First-principles data

## GaAl$_2$P$_2$As (P3m1), (11$\bar{2}$0) surface, 7.8 Å film
SCAN results
conduction band minimum below the vacuum level: 4.19 eV

## ordered SnSe$_{0.5}$Te$_{0.5}$ (P2$_1$/m), free-standing 2D crystal, 2 layers
optB86b-vdW results
conduction band minimum below the vacuum level: 3.67 eV

## Al6As4SbP (Cm), (010) surface, 12.3 Å film
LDA results
conduction band minimum below the vacuum level: 4.42 eV

## ordered Sn$_{0.2}$Ge$_{0.8}$ (C2/m), (100) surface, 6.1 Å film, hydrogen-capped
PBE results
conduction band minimum below the vacuum level: 3.69 eV